Simulation summary

## N dangling bond bonded to two Ga and one Al, close to the interface of SiO2 on polar Al0.25Ga0.75N faces, at a depth of 1.1 Å in Al0.25Ga0.75N, measured from interface 2 between its N face (000-1) and SiO2
DFT-HSE06 results
remark: one site in one model; shallow levels aren't counted
q(E_F = E_VBM), Al0.25Ga0.75N: 0.00 e
q (E_F at Al0.25Ga0.75N CBM): -1 e

## oxygen vacancy near the Al2O3/Al0.25Ga0.75N(0001) interface, a-Al2O3 on Ga-face Al0.25Ga0.75N(0001), interface 1, 1.1 Å into the a-Al2O3, 2 Al + 1 Ga neighbours
TASK results
remark: one site in one model; shallow levels aren't counted; a lower structure may be missing
q(E_F = E_VBM), Al0.25Ga0.75N: 2 e
q (E_F at Al0.25Ga0.75N CBM): 0.00 e

## dangling bond on an Al atom bonded to three N, near Si3N4/polar-Al0.25Ga0.75N interfaces, Al0.25Ga0.75N side of interface 1 with Si3N4 (Al0.25Ga0.75N(0001), metal polarity), distance 0.7 Å
DFT-r2SCAN results
remark: one site in one model; shallow levels aren't counted
q(E_F = E_VBM), Al0.25Ga0.75N: 1 e
q (E_F at Al0.25Ga0.75N CBM): 0.00 e